We ran r2SCAN ΔSCF on amorphous In-Ga-Zn oxide (In:Ga:Zn = 1:2:1) (defect-free) (remark: such values missed their lab check; a learned potential made the glass) and found that its shift of the mean BE(O 1s) − BE(In 3d) versus crystalline In₂O₃, maximum over 8 quenched samples is 0.31 eV, its 1σ spread of the change in the mean binding energy difference (O 1s − In 3d) across 8 quenched samples is 0.08 eV, its shift in mean EB(O 1s) − EB(Zn 2p) with respect to crystalline ZnO, mean over 8 quenched samples is -0.27 eV, its change in the average core-level binding-energy difference O 1s minus Zn 2p from crystalline ZnO, minimum among 8 quenched samples is -0.36 eV, its shift of the mean BE(O 1s) − BE(Zn 2p) versus crystalline ZnO, maximum over 8 quenched samples is -0.18 eV and its 1σ spread of the change in the mean binding energy difference (O 1s − Zn 2p) across 8 quenched samples is 0.06 eV.

When amorphous In-Ga-Zn oxide (In:Ga:Zn = 10:1:1) (defect-free) is calculated with LAK ΔSCF on r2SCAN geometries (remark: such values missed their lab check; a learned potential made the glass), the shift of the mean BE(O 1s) − BE(In 3d) versus crystalline In₂O₃, maximum over 7 quenched samples is -0.02 eV, the 1σ spread of the change in the mean binding energy difference (O 1s − In 3d) across 7 quenched samples is 0.05 eV, the shift in mean EB(O 1s) − EB(Zn 2p) with respect to crystalline ZnO, mean over 7 quenched samples is -0.51 eV, the change in the average core-level binding-energy difference O 1s minus Zn 2p from crystalline ZnO, minimum among 7 quenched samples is -0.64 eV, the shift of the mean BE(O 1s) − BE(Zn 2p) versus crystalline ZnO, maximum over 7 quenched samples is -0.31 eV and the 1σ spread of the change in the mean binding energy difference (O 1s − Zn 2p) across 7 quenched samples is 0.12 eV.